Simulation summary

substitutional defect Sb_Mo in an unsupported 2H-MoTe₂ sheet one monolayer thick
functional: dielectric-dependent range-separated hybrid r²SCAN
remark: such values missed their lab check
E(-/0) - E_VBM: 1.10 eV
E_CBM - E(-/0): 0.80 eV
vacuum-referenced (0/-1) charge transition level: -4.30 eV

MoO₂Cl₂ + chlorinated monoclinic HfO₂(-111) system with 2.3 terminal and 6.9 bridging Cl per nm², adsorbed without dissociation, 0.76/nm²
functional: HSE06-D3//r²SCAN+rVV10
remark: not checked against measurements
adsorbate binding energy E_b (more negative = stronger binding): -0.67 eV

SiH₂I* → SiH₂* + I* on Mo(321)
functional: r²SCAN+rVV10//rev-vdW-DF2
remark: the same calculation in rev-vdW-DF2 missed its lab check; the saddle is mainly another motion than the bond's breaking
forward barrier E_a,fwd, referenced to the adsorbed reactant: 0.17 eV

gas-phase dissociation Ta(NtBu)H2 → Ta(NtBu)H + H
functional: CCSD(T)//ωB97X-D3(BJ)
remark: not checked against measurements; a ground state's spin is unsure; lacks the spin-orbit correction
bond strength (BDE, 0 K): 3.31 eV